Compound; Space group; System; Method; Remark; Result
α-quartz SiO2; -; Fe interstitial (Fe_i), net spin 3 μB at charge +1 and 4 μB at charge 0, in a metastable form at charge +1; DD-r²SCAN; such values missed their lab check; relaxation energy in charge state +1, from the equilibrium geometry of charge state 0 3.83 eV
β-Si3N4; No. 176; Si-site Pt (Pt_Si), net spin 0 μB at charge 0 and 1 μB at charge -1; r2SCAN; "a lower electronic state was found; such values missed their lab check"; "relaxation energy in charge state 0, from the equilibrium geometry of charge state -1 0.73 eV; S (q = 0, from the q = -1 geometry) 24; ħΩ (charge 0, 0/-1 configuration coordinate) 23 meV; relaxation energy in charge state -1, from the equilibrium geometry of charge state 0 0.74 eV; S (q = -1, from the q = 0 geometry) 23; ħΩ (charge -1, 0/-1 configuration coordinate) 25 meV"
baddeleyite-type HfO2; -; Hf-site Sr (Sr_Hf), net spin 0 μB at charge 0 and 1 μB at charge -1, in a metastable form at charge 0; DD-r²SCAN; "one charge is never the lowest (negative U); from an extrapolated curve; such values missed their lab check"; "relaxation energy in charge state 0, from the equilibrium geometry of charge state -1 2.43 eV; S (q = 0, from the q = -1 geometry) 53"
InGaZnO4; No. 10; vacancy–vacancy defect pair (Vac_Zn–Vac_O), with its cations ordered, on the O site with 2 Ga + 2 Zn neighbours at a mean 1.99 Å, net spin 1 μB at charge +1 and 0 μB at charge 0; HISS; "one charge is never the lowest (negative U); such values missed their lab check"; "relaxation energy in charge state +1, from the equilibrium geometry of charge state 0 1.17 eV; S (q = +1, from the q = 0 geometry) 34; ħΩ (charge +1, +1/0 configuration coordinate) 30 meV; relaxation energy in charge state 0, from the equilibrium geometry of charge state +1 1.31 eV; S (q = 0, from the q = +1 geometry) 34; ħΩ (charge 0, +1/0 configuration coordinate) 35 meV"
diamond cubic Si; -; vacancy–Sb defect pair (Vac_Si–Sb_Si), net spin 0 μB at charge +1 and 1 μB at charge 0; r2SCAN; "the spin is unsure; such values missed their lab check"; "relaxation energy in charge state +1, from the equilibrium geometry of charge state 0 0.07 eV; S (q = +1, from the q = 0 geometry) 4.1; ħΩ (charge +1, +1/0 configuration coordinate) 17 meV; relaxation energy in charge state 0, from the equilibrium geometry of charge state +1 0.08 eV; S (q = 0, from the q = +1 geometry) 4.3; ħΩ (charge 0, +1/0 configuration coordinate) 18 meV"
4H-SiC; -; C-site S (S_C), on the hexagonal site of C, net spin 0 μB at charge +2 and 1 μB at charge +1; HISS; such values missed their lab check; "relaxation energy in charge state +2, from the equilibrium geometry of charge state +1 0.79 eV; S (q = +2, from the q = +1 geometry) 13; ħΩ (charge +2, +2/+1 configuration coordinate) 57 meV; ħΩ (charge +1, +2/+1 configuration coordinate) 46 meV; emission linewidth at 0 K for hole capture by the +1 charge state 0.54 eV"
wurtzite GaN; P63mc; Ge on N's site, net spin 0 μB at charge +5 and 1 μB at charge +4, in a metastable form at charge +4; DD-r²SCAN; "it has rearranged away from the named sites; the same atoms are lower as another defect; one charge is never the lowest (negative U); an unsure charge correction; such values missed their lab check"; "relaxation energy in charge state +5, from the equilibrium geometry of charge state +4 1.30 eV; S (q = +5, from the q = +4 geometry) 43; ħΩ (charge +5, +5/+4 configuration coordinate) 28 meV; relaxation energy in charge state +4, from the equilibrium geometry of charge state +5 1.42 eV; S (q = +4, from the q = +5 geometry) 46; ħΩ (charge +4, +5/+4 configuration coordinate) 29 meV"
beta-Ga2O3; C2/m; Tc on Ga's site, on the Ga site with 6 O neighbours at a mean 2.00 Å, net spin 3 μB at charge +1 and 2 μB at charge 0; HISS; such values missed their lab check; "relaxation energy in charge state +1, from the equilibrium geometry of charge state 0 0.93 eV; S (q = +1, from the q = 0 geometry) 15; ħΩ (charge +1, +1/0 configuration coordinate) 55 meV; relaxation energy in charge state 0, from the equilibrium geometry of charge state +1 0.93 eV; S (q = 0, from the q = +1 geometry) 16; ħΩ (charge 0, +1/0 configuration coordinate) 54 meV"